Computed values

tetragonal Ca2Rh4InSb3 (P-4m2), neutral Sb vacancy defect (5-fold site), 30-atom cell by HSEsol -> DOS within ~0.4 eV of EF 0.443 states/eV per atom
tetragonal PtNi3Si2 (P4mm), Al substitutional on Si (next to 5 Ni and 4 Pt), 1 in 8 by GGA-PBEsol -> DOS within ~0.4 eV of EF 0.223 states/eV per atom
A15 Cr, substitutional Mg atom (12-fold site), 12.5% Mg by r2SCAN+rVV10 -> DOS within ~0.4 eV of EF 0.716 states/eV per atom
hexagonal Ti3Nb2Ge3 (P6_3/mcm), Ta substitutional on Ti, 1 in 12 by HSE06 hybrid DFT -> DOS within ~0.4 eV of EF 0.520 states/eV per atom
tetragonal TaPd6Zn (P4/mmm) by HSE06 hybrid DFT -> DOS within ~0.4 eV of EF 0.249 states/eV per atom
tetragonal UWN4 (P4/mmm) by GGA-PBEsol -> DOS within ~0.4 eV of EF 0.419 states/eV per atom
orthorhombic CaLaIr (Pnma) by GGA-PBEsol -> DOS within ~0.4 eV of EF 0.625 states/eV per atom
Ir4Rh3 (Fmmm) by r2SCAN meta-GGA -> DOS within ~0.4 eV of EF 1.022 states/eV per atom